{"compound": "W4NbMo3", "space_group": "Cm", "method": "PBEsol", "bulk modulus [GPa]": 289}
{"compound": "intermetallic PdIn2", "space_group": "I4/mcm", "system": "biaxial ε∥ = +0.8%, (100) plane", "method": "HSE06", "theoretical band gap [eV]": 0.0}
{"compound": "gurimite (barium orthovanadate)", "system": "under an applied pressure of 12 GPa", "method": "r2SCAN", "remark": "doubtful: two programs disagree under PBEsol", "shortest distance from Ba to its first shell of neighbours [Å]": 2.533}
{"compound": "MnP-type nickel monosilicide", "space_group": "Pnma", "system": "+2.25% axial strain along [010] at fixed cross-section", "method": "PBEsol", "density of states within about 0.2 eV of the Fermi level [states/eV per atom]": 0.258, "energy relative to the unstrained cell [meV/atom]": 4.860, "uniaxial stress, positive in tension [GPa]": 5.810}
{"compound": "CV2", "space_group": "P-3m1", "system": "+3% uniaxial strain along [0001]", "method": "HSE06", "remark": "without LO-TO splitting", "highest zone-center phonon [cm⁻¹]": 698}
{"compound": "AlGeSb", "space_group": "P-3m1", "method": "r²SCAN+SOC", "formation energy [eV per atom]": 0.0}
{"compound": "tetragonal platinum(II) sulfide", "system": "biaxial ε∥ = -4.5%, (100) plane", "method": "r2SCAN", "lattice constant c [Å]": 5.835, "density [g/cm³]": 10.63, "mean distance to the nearest neighbour [Å]": 2.265, "shortest distance from Pt to its first shell of neighbours [Å]": 2.253, "longest distance from Pt to its first shell of neighbours [Å]": 2.300, "strain normal to the (100) plane [%]": 4.155, "experiment": "unstrained PtS (cooperite, P42/mmc): a = 3.47, c = 6.12 Å, density 10.254 g/cm³ (X-ray)"}
{"compound": "intermetallic Nb2Ni3Pt", "space_group": "C2", "method": "PET-OMat-S (machine-learned potential)", "shear modulus (Hill average) [GPa]": 77.61, "Young's modulus (Hill average) [GPa]": 206.6, "highest zone-centre vibration of the computed cell [cm⁻¹]": 261.7, "energy of mixing from NbPt2 and NbNi2 in the Immm structure [meV/atom]": -5.462, "Poisson's ratio (Hill average)": 0.331, "longitudinal speed of sound in a polycrystal [km/s]": 5.277}